Calculated properties

## GaMo4Se4S4 (F-43m), (511) surface
DFT-r2SCAN results
γ<sub>surf</sub>: 0.58 J m⁻²

## IrCuAl<sub>2</sub> (Cmme, no. 67)
DFT-r2SCAN results
compression modulus: 192 GPa

## LiNi2Cu3 (Pmma)
r2SCAN+rVV10 results
volume: 11.1 Å³/atom

## TiRhGe (Ima2, no. 46)
DFT-r2SCAN results
largest site-resolved magnetic moment: 0.48 μ_B
J<sub>s</sub>: 0.14 T
magnitude of the spin polarisation P at the Fermi energy: 4 %

## LiBeBO<sub>3</sub> (P-1, no. 2)
r2SCAN+rVV10 results
calculated electronic band gap: 6.99 eV

## ordered Hf<sub>0.5</sub>Ti<sub>0.5</sub>O<sub>2</sub> (P-1, no. 2), interstitial beryllium
the study of a defect (r2SCAN, against HSE06's band edges) results
ΔE<sub>f</sub> of the defect at midgap under optimal growth conditions for its formation: -0.64 eV
interstitial E<sub>f</sub> at E<sub>F</sub> = E<sub>g</sub>/2 (elemental chemical potential): -2.60 eV

## Pb<sub>4</sub>GeTe<sub>5</sub>(10-110) slab (R-3m, no. 166)
HSE06, as a correction to r2SCAN+rVV10 results
remark: the crystal distorts in a learned potential
ionisation potential at the HSE06 level: 4.58 eV
HSE06 electron affinity of the most stable surface: 3.61 eV

## Y<sub>3</sub>GaO<sub>6</sub> (Cmc2<sub>1</sub>, no. 36)
r2SCAN+rVV10 results
electron polaron level below the CBM: 2.16 eV
electron self-trapping energy: 0.44 eV
self-trapping energy of a metal- or metalloid-centered electron polaron: 0.44 eV

## NiAs<sub>2</sub>O<sub>4</sub>(110) slab (P4<sub>2</sub>/mbc, no. 135)
r2SCAN+U results
ionization potential (IP): 6.25 eV

## Zr<sub>4</sub>SiC<sub>2</sub> (Cmcm, no. 63)
r2SCAN+rVV10 results
enthalpy of formation: -0.91 eV/atom

## ZnIn<sub>2</sub>SnO<sub>6</sub> (R3, no. 146), face: (1 0 0)
a search for surface states (r2SCAN) results
calculated energy range of the band gap covered by surface states: 0.59 eV
calculated extension of filled surface states into the gap from the valence band edge: 0.45 eV
calculated intrusion of empty surface bands into the bulk gap: 0.14 eV

## La2Ir2Si (C2/c)
DFT-r2SCAN results
enthalpy of formation: -0.92 eV/atom

## BaInAs (Pnma, no. 62)
DFT-r2SCAN results
ρ: 5.61 g/cm^3
energy relative to competing phases: -18 meV/atom
cohesive energy: 3.45 eV/atom
density of states at the Fermi level: 0.09 per eV per atom

## AgRhS2 (P21/m)
DFT-r2SCAN results
calculated electronic band gap: 0.90 eV

## BaGe<sub>2</sub>O<sub>5</sub> (Cmce, no. 64)
DFT-HSE06 results
calculated minimum direct band gap: 3.96 eV
calculated E<sub>g</sub>^SOC: 3.96 eV
ρ: 6.12 g/cm^3
energy relative to competing phases: 59 meV/atom

## BaMg2Au3 (P6/mmm)
DFT-r2SCAN results
magnetic moment: 0.00 Bohr magnetons per atom

## Ta<sub>3</sub>VO<sub>8</sub> (Cm, no. 8)
DFT-r2SCAN results
enthalpy of formation: -2.86 eV/atom

## Sr<sub>3</sub>Fe<sub>2</sub>O<sub>5</sub> (Immm, no. 71)
r2SCAN+U results
compression modulus: 108 GPa

## Zr<sub>4</sub>AlN<sub>2</sub> (P6<sub>3</sub>/mmc, no. 194), neutral nitrogen vacancy defect
DFT-r2SCAN results
net magnetic moment of the vacancy supercell relative to the pristine supercell: -2.42 μ_B

## telluropalladinite (Pd<sub>9</sub>Te<sub>4</sub>)
DFT-r2SCAN results
ρ: 10.29 g/cm^3
energy relative to competing phases: 7 meV/atom
cohesive energy: 3.85 eV/atom
density of states at the Fermi level: 0.36 per eV per atom
lab value: density 10.25 g/cm³ (telluropalladinite, directly measured, synthetic sample)

## ScMg<sub>2</sub>Au<sub>3</sub> (P-3m1, no. 164)
DFT-r2SCAN results
ρ: 10.45 g/cm^3
energy relative to competing phases: 8 meV/atom
cohesive energy: 3.67 eV/atom
density of states at the Fermi level: 0.42 per eV per atom

## Ba<sub>3</sub>TaAs<sub>3</sub>O (Pnma, no. 62), osmium atom occupying a tantalum lattice site
the study of a defect (r2SCAN+rVV10, along one configuration coordinate) results
full width at half height of the defect luminescence band at room temperature: 0.29 eV
Huang-Rhys factor of the defect: 9.0

## Sc<sub>2</sub>Mn<sub>2</sub>C<sub>3</sub> (C2/m, no. 12)
DFT-r2SCAN results
enthalpy of formation: -0.40 eV/atom

## ScSiTe<sub>3</sub> (P2<sub>1</sub>/m, no. 11)
r2SCAN+rVV10 results
G-modulus: 14 GPa
Young's modulus: 37 GPa